Calculated properties

Formula	Space group	Theory	N_v at room temperature [cm⁻³]	Separation of the two highest valence bands in the VBM spin channel [eV]	E_VBM − E_VBM(opposite spin) [eV]
B2GdK3O6	Pnnm, orthorhombic	r²SCAN	1.3e+20	0.00	0.00